Computed values

Within r2SCAN, an In atom (bonded to 5 O; 3.46 Å from the defect) at interstitial H (charge -1; as H on metal; nearest metals In at 1.8 Å, In at 2.3 Å, In at 2.7 Å, In at 3.0 Å and Ga at 3.2 Å) in non-crystalline In–Ga–Zn oxide with [In]:[Ga]:[Zn] = 3:1:1 (remark: such values missed their lab check, which had only other elements; a learned potential made the glass; usually not the lowest form at this charge) is found to have a C_Q (e²qQ/h) of ¹¹⁵In of -335 MHz and an electric field gradient asymmetry parameter of 0.12.
Within HSE06 on r2SCAN geometries, an In atom (bonded to 6 O; 3.31 Å from the defect) at interstitial H (charge -1; as H on metal; nearest metals In at 2.0 Å, In at 2.0 Å, Ga at 2.6 Å, Zn at 3.2 Å and In at 3.3 Å) in non-crystalline In–Ga–Zn oxide with [In]:[Ga]:[Zn] = 2:3:1 (remark: such values missed their lab check, which had only other elements; a learned potential made the glass; usually not the lowest form at this charge) is found to have a C_Q (e²qQ/h) of ¹¹⁵In of -116 MHz.
Within LAK on r2SCAN geometries, an In atom (with a share of the trapped electrons; neighbours O at 2.08, 2.12, 2.17, 2.26 and 2.28 Å; nearest metal In at 2.71 Å; 2.68 Å from the defect) at interstitial H (charge -1; as a hydroxyl; nearest metals In at 2.4 Å, Ga at 2.6 Å, In at 2.6 Å, In at 2.7 Å and In at 2.8 Å) in amorphous In-Ga oxide (In:Ga = 3:1) (remark: such values missed their lab check, which had only other elements; a learned potential made the glass; it may ionize in a larger cell; metals trap two of the electrons, and in HSE06 such forms are almost never as stable as charge +1) is found to have a C_Q (e²qQ/h) of ¹¹⁵In of -209 MHz and an electric field gradient asymmetry parameter of 0.28.
An In atom (bonded to 5 O at 2.04 to 2.38 Å) in non-crystalline In–Ga–Zn oxide with [In]:[Ga]:[Zn] = 5:1:3 (pristine, quenched model 5) was studied in HSE06 on r2SCAN geometries (remark: such values missed their lab check, which had only other elements; a learned potential made the glass), where its C_Q (e²qQ/h) of ¹¹⁵In equals 202 MHz.
Within HSE06 on r2SCAN geometries, an In atom (neighbours O at 2.05, 2.17, 2.17 and 2.28 Å; H at 1.77 Å; nearest metal Zn at 2.99 Å; 1.77 Å from the defect) at an O vacancy with one H 2.2 Å away (charge -1; as H on metal; the missing O was bonded to 3 In and 1 Ga; the metals nearest to the vacant site are Ga at 1.6 Å, In at 2.2 Å, In at 2.5 Å, In at 2.5 Å and Ga at 3.4 Å) in non-crystalline In–Ga–Zn oxide with [In]:[Ga]:[Zn] = 2:1:2 (remark: such values missed their lab check, which had only other elements; a learned potential made the glass; it may ionize in a larger cell; metals trap two of the electrons, and in HSE06 such forms are almost never as stable as charge +1; the sign means little, as η is near 1) is found to have a C_Q (e²qQ/h) of ¹¹⁵In of -205 MHz and an electric field gradient asymmetry parameter of 0.98.
Within LAK on r2SCAN geometries, an In atom (bonded to 5 O; 2.67 Å from the defect) at an O vacancy (charge +2; the missing O was bonded to 4 In; nearest metals In at 2.4 Å, In at 2.4 Å, In at 2.6 Å, In at 2.7 Å and Ga at 3.3 Å) in non-crystalline In–Ga–Zn oxide with [In]:[Ga]:[Zn] = 3:2:1 (remark: such values missed their lab check, which had only other elements; a learned potential made the glass; includes a lasting rearrangement of the glass) is found to have a C_Q (e²qQ/h) of ¹¹⁵In of 177 MHz.
An In atom (bonded to 6 O; 3.71 Å from the defect) at an O vacancy with one H 2.8 Å away (charge -1; as H on metal; the missing O was bonded to 2 In and 1 Zn; the metals nearest to the vacant site are In at 1.8 Å, Zn at 1.9 Å, In at 2.5 Å, Zn at 2.7 Å and In at 3.6 Å) in a-In-Zn-O (cation ratio In:Zn = 5:1) was studied in r2SCAN (remark: such values missed their lab check, which had only other elements; a learned potential made the glass; it may ionize in a larger cell; metals trap two of the electrons, and in HSE06 such forms are almost never as stable as charge +1), where its C_Q (e²qQ/h) of ¹¹⁵In equals -228 MHz and its electric field gradient asymmetry parameter equals 0.17.
Within r2SCAN, an In atom (bonded to 6 O; to 5 O without the defect; 2.96 Å from the defect) at interstitial H (charge -1; as a hydroxyl; nearest metals Ga at 2.3 Å, Ga at 2.5 Å, Ga at 2.5 Å, Ga at 2.6 Å and In at 3.0 Å) in a-In-Ga-O (cation ratio In:Ga = 1:2) (remark: such values missed their lab check, which had only other elements; a learned potential made the glass; metals trap two of the electrons, and in HSE06 such forms are almost never as stable as charge +1; includes a lasting rearrangement of the glass) is found to have a C_Q (e²qQ/h) of ¹¹⁵In of -309 MHz and an electric field gradient asymmetry parameter of 0.51.
An In atom (bonded to 5 O; 3.12 Å from the defect) at an O vacancy with one H 2.8 Å away (charge -1; as H on metal; the missing O was bonded to 2 Ga and 2 Zn; the metals nearest to the vacant site are Ga at 1.5 Å, Ga at 1.6 Å, Zn at 2.5 Å, Zn at 2.8 Å and Ga at 3.6 Å) in amorphous InGaZnO4 of low density (5.24 g/cm³) was studied in LAK on r2SCAN geometries (remark: such values missed their lab check, which had only other elements; a learned potential made the glass; metals trap two of the electrons, and in HSE06 such forms are almost never as stable as charge +1), where its C_Q (e²qQ/h) of ¹¹⁵In equals -203 MHz.
Within HSE06 on r2SCAN geometries, an In atom (bonded to 6 O; 3.49 Å from the defect) at interstitial H (charge -1; as a hydroxyl; nearest metals Zn at 2.2 Å, In at 2.3 Å, In at 2.4 Å, In at 2.6 Å and Zn at 2.7 Å) in a-In-Zn-O (cation ratio In:Zn = 2:1) (remark: such values missed their lab check, which had only other elements; a learned potential made the glass; it may ionize in a larger cell; metals trap two of the electrons, and in HSE06 such forms are almost never as stable as charge +1; includes a lasting rearrangement of the glass) is found to have a C_Q (e²qQ/h) of ¹¹⁵In of 157 MHz.
An In atom (bonded to 6 O at 2.10 to 2.56 Å) in amorphous In-Ga oxide (In:Ga = 2:1) (defect-free, quenched sample 3) was studied in HSE06 on r2SCAN geometries (remark: such values missed their lab check, which had only other elements; a learned potential made the glass), where its C_Q (e²qQ/h) of ¹¹⁵In equals 96 MHz.
An In atom (with a share of the trapped electrons; neighbours O at 2.06, 2.18 and 2.19 Å; nearest metal In at 2.74 Å; 4.54 Å from the defect) at interstitial H (charge -1; as a hydroxyl; nearest metals Zn at 2.4 Å, Zn at 2.5 Å, Ga at 2.5 Å, In at 2.8 Å and Ga at 3.0 Å) in amorphous In-Ga-Zn oxide (In:Ga:Zn = 2:1:3) was studied in r2SCAN (remark: such values missed their lab check, which had only other elements; a learned potential made the glass; metals trap two of the electrons, and in HSE06 such forms are almost never as stable as charge +1; includes a lasting rearrangement of the glass), where its C_Q (e²qQ/h) of ¹¹⁵In equals -333 MHz and its electric field gradient asymmetry parameter equals 0.88.
An In atom (bonded to 5 O and 1 H; to 6 O without the defect; 1.86 Å from the defect) at an O vacancy holding two H (charge 0; as two H on metals; the missing O was bonded to 2 In, 1 Ga and 1 Zn; nearest metals Zn at 2.1 Å, In at 2.2 Å, Ga at 2.3 Å, In at 2.4 Å and In at 3.3 Å) in non-crystalline In–Ga–Zn oxide with [In]:[Ga]:[Zn] = 1:2:1 was studied in HSE06 on r2SCAN geometries (remark: such values missed their lab check, which had only other elements; a learned potential made the glass), where its C_Q (e²qQ/h) of ¹¹⁵In equals 367 MHz.
Within r2SCAN, an In atom (bonded to 6 O; 3.52 Å from the defect) at an O vacancy holding one H (charge +1; as H on metal; the missing O was bonded to 3 In and 1 Ga; nearest metals In at 2.0 Å, In at 2.1 Å, Ga at 2.4 Å, In at 2.6 Å and In at 3.8 Å) in a-In-Ga-O (cation ratio In:Ga = 1:1) (remark: such values missed their lab check, which had only other elements; a learned potential made the glass) is found to have a C_Q (e²qQ/h) of ¹¹⁵In of -78 MHz and an electric field gradient asymmetry parameter of 0.49.
Within HSE06 on r2SCAN geometries, an In atom (bonded to 6 O; 3.64 Å from the defect) at interstitial H (charge +1; as a hydroxyl; nearest metals Ga at 2.4 Å, In at 2.6 Å, In at 2.8 Å, In at 2.9 Å and Zn at 3.2 Å) in amorphous In-Ga-Zn oxide (In:Ga:Zn = 10:1:1) (remark: such values missed their lab check, which had only other elements; a learned potential made the glass; includes a lasting rearrangement of the glass) is found to have a C_Q (e²qQ/h) of ¹¹⁵In of -140 MHz.
An In atom (bonded to 5 O at 2.09 to 2.22 Å) in amorphous form of In2O3 (pristine, quenched model 6) was studied in HSE06 on r2SCAN geometries (remark: such values missed their lab check, which had only other elements; a learned potential made the glass), where its C_Q (e²qQ/h) of ¹¹⁵In equals -132 MHz.
An In atom (bonded to 5 O; 2.56 Å from the defect) at interstitial H (charge +1; as a hydroxyl; nearest metals Ga at 2.4 Å, In at 2.6 Å, Ga at 2.7 Å, Ga at 2.9 Å and Ga at 3.0 Å) in a-In-Ga-O (cation ratio In:Ga = 1:5) was studied in HSE06 on r2SCAN geometries (remark: such values missed their lab check, which had only other elements; a learned potential made the glass), where its C_Q (e²qQ/h) of ¹¹⁵In equals 193 MHz.
An In atom (bonded to 6 O; to 5 O without the defect; 3.67 Å from the defect) at an O vacancy holding two H (charge 0; as two H on metals; the missing O was bonded to 1 In, 1 Ga and 2 Zn; nearest metals Ga at 1.6 Å, Zn at 1.9 Å, In at 2.5 Å, Zn at 2.7 Å and Zn at 3.4 Å) in amorphous In-Ga-Zn oxide (In:Ga:Zn = 4:2:3) was studied in r2SCAN (remark: such values missed their lab check, which had only other elements; a learned potential made the glass), where its C_Q (e²qQ/h) of ¹¹⁵In equals 354 MHz and its electric field gradient asymmetry parameter equals 0.49.
Within r2SCAN, an In atom (bonded to 6 O; 3.86 Å from the defect) at interstitial H (charge -1; as a hydroxyl; nearest metals Zn at 2.5 Å, Zn at 2.6 Å, Zn at 2.6 Å, In at 2.7 Å and In at 2.7 Å) in a-In-Zn-O (cation ratio In:Zn = 1:2) (remark: such values missed their lab check, which had only other elements; a learned potential made the glass; it may ionize in a larger cell; metals trap two of the electrons, and in HSE06 such forms are almost never as stable as charge +1; includes a lasting rearrangement of the glass) is found to have a C_Q (e²qQ/h) of ¹¹⁵In of 116 MHz and an electric field gradient asymmetry parameter of 0.50.
An In atom (with a share of the trapped electrons; neighbours O at 2.23, 2.27, 2.29 and 2.31 Å; nearest metal Zn at 2.93 Å; 1.93 Å from the defect) at an O vacancy with one H 2.3 Å away (charge -1; as H on metal; the missing O was bonded to 1 In and 3 Zn; the metals nearest to the vacant site are In at 1.9 Å, Zn at 2.0 Å, Zn at 2.2 Å, Zn at 2.2 Å and In at 3.0 Å) in a-In-Zn-O (cation ratio In:Zn = 1:1) was studied in HSE06 on r2SCAN geometries (remark: such values missed their lab check, which had only other elements; a learned potential made the glass; it may ionize in a larger cell; metals trap two of the electrons, and in HSE06 such forms are almost never as stable as charge +1), where its C_Q (e²qQ/h) of ¹¹⁵In equals -178 MHz and its electric field gradient asymmetry parameter equals 0.28.
An In atom (bonded to 5 O; 3.73 Å from the defect) at an O vacancy holding one H (charge -1; as H on metal; the missing O was bonded to 2 Ga; nearest metals Ga at 1.9 Å, Ga at 2.3 Å, Zn at 2.6 Å, Ga at 2.9 Å and Zn at 3.0 Å) in amorphous In-Ga-Zn oxide (In:Ga:Zn = 1:4:1) was studied in r2SCAN (remark: such values missed their lab check, which had only other elements; a learned potential made the glass; metals trap two of the electrons, and in HSE06 such forms are almost never as stable as charge +1), where its C_Q (e²qQ/h) of ¹¹⁵In equals 183 MHz and its electric field gradient asymmetry parameter equals 0.71.
Within HSE06 on r2SCAN geometries, an In atom (bonded to 6 O; to 5 O without the defect; 2.70 Å from the defect) at interstitial H (charge -1; as a hydroxyl; nearest metals Ga at 2.6 Å, In at 2.7 Å, In at 2.7 Å, Zn at 2.8 Å and Zn at 2.8 Å) in non-crystalline In–Ga–Zn oxide with [In]:[Ga]:[Zn] = 3:1:2 (remark: such values missed their lab check, which had only other elements; a learned potential made the glass; metals trap two of the electrons, and in HSE06 such forms are almost never as stable as charge +1; includes a lasting rearrangement of the glass) is found to have a C_Q (e²qQ/h) of ¹¹⁵In of -167 MHz.
Within HSE06 on r2SCAN geometries, an In atom (with a share of the trapped electrons; neighbours O at 2.06, 2.24 and 2.30 Å; nearest metal In at 2.91 Å; 1.34 Å from the defect) at an O vacancy (charge 0; the missing O was bonded to 2 In and 1 Ga; nearest metals In at 1.3 Å, In at 1.8 Å, Ga at 2.9 Å, Zn at 3.3 Å and Zn at 3.5 Å) in non-crystalline In–Ga–Zn oxide with [In]:[Ga]:[Zn] = 1:3:2 (remark: such values missed their lab check, which had only other elements; a learned potential made the glass) is found to have a C_Q (e²qQ/h) of ¹¹⁵In of -434 MHz and an electric field gradient asymmetry parameter of 0.29.